First-principles data

[r²SCAN+rVV10] 6-atom W cluster on TiN(111), with a full layer of O in the places of the next N, and H on one O in three, most stable 3D or vertical isomer (remark: an idealized termination): shortest W-W distance within the cluster = 2.37 Å, shortest distance to a surface O atom = 2.13 Å, net Bader charge on the cluster = 1.58 e, net Hirshfeld spin moment on the cluster = 0.0 μB, adhesion energy against the free cluster frozen in this shape (positive if bound) = 5.99 eV
[PBE0-D3(BJ)/SMD//B3LYP-D4] cleavage by aqueous HF of the Ta–N bond in a TaO(OH)2-NHTaO(OH)2 cluster modeling the oxidized surface of tantalum nitride, pathway with the entering group first bound to the metal, at 1 M etchant with 3 more explicit waters (remark: this method missed its lab check; B3LYP-D4 and ωB97M-V disagree, so the saddle may be misplaced; a lower path may exist; the metal has fewer neighbors than in many solids, so may react far more easily than its film; the metal may hold too few waters; ωB97M-V's barriers on metals are below measured ones; forms with a further bridge, which can be much lower, were left out): Gibbs energy barrier at 25 °C (largest rise from the reactants or any minimum reached first) = 130.7 kJ/mol, log10 of the Eyring rate per bond in s⁻¹ (25 °C, 1 mol/L of etchant) = -10.1
[r²SCAN on r²SCAN+rVV10 geometries] β-Si3N4(0001) with 6.0 NH2 and 6.0 NH per nm², Br atom (bonded to Br, and to N of the surface; accepting an H bond from N) of intact adsorbed Br2, coverage 0.67 per nm² (remark: less sure, as electrons probably drifted into a level that the hole pulls down): Bader charge of Br (with the core hole, counting its charge) = 0.37 e, adsorbate's gain of Bader electrons with the core hole (which overstates the charge transfer) = 0.46
[r²SCAN-D4//ωB97X-D3(BJ)] gaseous ReO3Me, name: methyltrioxorhenium: vertical ionization energy = 11.55 eV
[DFT-HSE06] zinc-blende GaP (F-43m), Si on Ga's site, charge +1: distance from Si to P (the 4 nearest P) = 2.29 Å, stretching force constant between Si and P (the 4 nearest P) = 7.5 eV/Å²
[r²SCAN+rVV10] freestanding (001)-oriented HfO2 thin film 6 cation layers thick, cut from the ferroelectric orthorhombic Pca2_1 phase, P ∥ c, 1×2 supercell of area 52 Å², 2 OH⁻/H⁺ adsorbate pairs on the +/− polar faces, 2 Al on Hf sites plus 1 V_O, dopants in the first cation layer at the − face (remark: not checked against measurements): mean effective coordination number of Al = 4.45, mean bond length of Al = 1.819 Å, mean Bader charge of Al = 2.49 e, shortest distance from Al to Al = 4.50 Å, shortest distance from Al to O vacancy = 2.91 Å, mean change in the bond vectors far from the dopants = 0.01 Å
[LAK on r²SCAN geometries] amorphous In-Ga-Zn-O (In:Ga:Zn = 4:1:1), In atom (bonded to 6 O; 2.68 Å from the defect) at an O vacancy holding two H (charge +2; as one H on metal and a hydroxyl; the missing O was bonded to 4 In; nearest metals In at 2.1 Å, In at 2.2 Å, In at 2.3 Å, In at 2.7 Å and In at 3.6 Å) (remark: such values missed their lab check, which had only other elements; a learned potential made the glass; includes a lasting rearrangement of the glass): quadrupole coupling C_Q of ¹¹⁵In = -180 MHz
[PBEsol on r²SCAN geometries] tungsten interstitial in amorphous W36Si14N50, atom relaxed after insertion at the largest voids, unweighted mean over sites (remark: not checked against measurements; a learned potential made the glass; the glass settled further at some sites): solution energy (against bulk W) = 0.17 eV
[scalar-relativistic r²SCAN] single gas-phase pair of neutral H and Te atoms, positive sign corresponds to δ+ on Te, lowest electronic state obtained: dipole moment (0.05 Å apart) = -0.17 D, dipole moment (0.07 Å apart) = -0.11 D, dipole moment (0.1 Å apart) = -0.11 D, dipole moment (0.125 Å apart) = -0.12 D, dipole moment (0.15 Å apart) = -0.13 D, dipole moment (0.2 Å apart) = -0.12 D
[r²SCAN with semicore states] amorphous In-Ga-Zn-O (In:Ga:Zn = 1:1:2), Zn atom (bonded to 4 O at 1.93 to 1.97 Å), quenched, defect-free, sample ID 5 (remark: such values missed their lab check; a learned potential made the glass): quadrupole coupling C_Q of ⁶⁷Zn = -10.9 MHz
[r²SCAN with spin–orbit coupling] MgAl2 (I41/amd) (remark: not checked against measurements): product ρλ of resistivity and mean free path (constant mean free path, along a) = 7.31 ×10⁻¹⁶ Ω m², product ρλ of resistivity and mean free path (constant mean free path, along c) = 8.31 ×10⁻¹⁶ Ω m², product ρλ of resistivity and mean free path (constant mean free path, averaged over directions) = 7.61 ×10⁻¹⁶ Ω m²
[HSE06-D3(BJ)//r²SCAN+rVV10 with a CCSD(T) cluster correction] otherwise hydrogen-terminated Si(110) surface, reaction Si4H10(g) → Si2H5* + Si2H5* (dissociative adsorption) at two bonded surface atoms (bare Si and bare Si), 1.25 nm² supercell (remark: not checked against measurements): adsorption energy before reaction (negative if bound) = -0.80 eV, reaction energy (from the separated reactants to the product) = -2.80 eV
[RPBE//rev-vdW-DF2] ScZn12 (I4/mmm) (remark: not checked against measurements): harmonic enthalpy of formation at 298 K = -0.123 eV/atom
[PBEsol ΔSCF on r²SCAN+rVV10 geometries] bare monoclinic-phase HfO2 (-111) substrate, surface Hf atom (bonded to 6 O, and to Cl of the adsorbate; 1.3 Å below the adsorbate-free surface's top heavy atom; one of 2 alike) beside reacted Cl2 (split into Cl (on O) and Cl (on Hf)), θ = 0.76 nm⁻² (remark: its lab check passed, but had no case like this; its calibration, in a metal, may not carry over; other products may be lower; less sure for a transition metal in a compound): core-level Hf 4f7/2 binding energy (from the vacuum level of the adsorbate-free surface, calibrated to one measured line) = 21.38 eV
[DFT-r2SCAN] an extra Co atom in organosilicate glass (SiCOH) with one methyl group to each Si, charge +1, Fermi level at mid-gap, mean over cells' lowest sites (remark: not checked against measurements; the glass is a bond-switching model): solution energy (against bulk Co) = 2.89 eV, solution energy (against a free Co atom) = -1.74 eV
[harmonic transition-state theory on rev-vdW-DF2] cyclo[C(CH2CH3)(SiCl3)CHCHCHCH]* → cyclo[C(CH2CH3)(SiCl2)CHCHCHCH]* + Cl* on Si-terminated IrSi(011) (b < a < c) (remark: this method missed its lab check on barriers): log10 of the forward rate constant in s⁻¹ (200 °C) = -8.1, log10 of the forward rate constant in s⁻¹ (300 °C) = -4.4, log10 of the forward rate constant in s⁻¹ (400 °C) = -1.8, log10 of the backward rate constant in s⁻¹ (300 °C, per site at unit coverages) = -19.8, log10 of the reaction probability per collision from the gas (300 °C) = -8.3
[DLPNO-CCSD(T)/CBS//B3LYP-D4 plus ωB97M-V/SMD solvation] acidic hydrolysis of the Si-Si bond of SiH(SiH3)(OH)-SiH3 (Si cluster model) by H3O⁺(aq), associative attack at 1 molar etchant, with 3 more water molecules included explicitly (remark: this method missed its lab check; the change with temperature is unreliable; probably too high, as the hydronium must stay beside the bond): log10 of the Eyring rate per bond in s⁻¹ (80 °C, 1 mol/L of etchant) = -13.6, log10 of the Eyring rate per bond in s⁻¹ (160 °C, 1 mol/L of etchant) = -10.7
[ωB97X-D3(BJ)] gaseous In(NH3)⁺, singlet, cation of: ammineindium: Hirshfeld charge on the In atom = 0.73 e, Hirshfeld charge on the ammine ligand = 0.27 e
[r²SCAN ΔSCF on r²SCAN+rVV10 geometries] clean Mo(110), F atom (bonded to B, and to Mo of the surface; one of 3 alike) of intact adsorbed BF3, θ = 0.89 nm⁻² (remark: not checked against measurements): core-level F 1s binding-energy shift (relative to F bonded to B in gaseous BF3, after adding the adsorbate-free surface's work function) = -4.05 eV, initial-state part of the F 1s shift (relative to F bonded to B in gaseous BF3, after adding the adsorbate-free surface's work function) = -0.13 eV, final-state (screening) part of the F 1s shift (relative to F bonded to B in gaseous BF3, after adding the adsorbate-free surface's work function) = -3.92 eV
[DFT-r2SCAN] polar orthorhombic (Pca21) HfO2 with Sn on 3.12% of the cation sites, unstressed, one Hf31SnO64 SQS, +P to −P along the lowest unconstrained path located, 32 f.u. switched (remark: not checked against measurements): switching barrier = 65.4 meV per formula unit
[rev-vdW-DF2] overall reaction TiI4(g) + 6 SiH2I2(g) = TiSi2(s) + 4 SiI4(g) + 6 H2(g) (remark: this method missed its lab check, putting depositions too far uphill): electronic reaction energy = -0.24 eV, reaction free energy with each gas at 1 bar (200 °C) = -1.24 eV, reaction free energy with each gas at 1 bar (300 °C) = -1.41 eV, reaction free energy with each gas at 1 bar (400 °C) = -1.59 eV
[ωB97M-V//ωB97X-D3(BJ)] gaseous InFBr, name: bromofluoroindium: change in the cation's energy on relaxing from the neutral's geometry = -1.01 eV, change in the anion's energy on relaxing from the neutral's geometry = -0.52 eV
[ωB97M-V//ωB97X-D3(BJ)] gas-phase dissociative electron attachment e⁻ + SbEt → Sb + C2H5⁻ (remark: not checked against measurements): thermochemical threshold energy at 0 K = 2.19 eV
[r²SCAN+rVV10] clean W(110), reaction Mo(cht)(CO)3 → C10H7MoO3* + H* (by C-H scission; Mo(cht)(CO)3 = tricarbonyl(cycloheptatriene)molybdenum) at a full inhibitor layer of acetic acid (bound by AcOH → C2H3O2* + ½ H2; 7.4 per nm²), surface cell area 1.48 nm² (remark: not checked against measurements; from a constrained structure, not a true saddle; the inhibitors move aside, over an unknown barrier): transition-state energy (relative to the separated reactants) = 6.60 eV, activation barrier (from the adsorbed state) = 7.27 eV, shift of the transition-state energy by the inhibitor (inhibited less uninhibited surface, each at its best site) = 12.71 eV